Crystal	Case	Functional	Shortest Nb-Cl distance [Å]	Nb-N distance [Å]
gaseous NbCl5(NCMe)⁻	doublet, in loosely held pieces, anion of: (acetonitrile)pentachloroniobium	ωB97X-D3(BJ)	2.305	6.804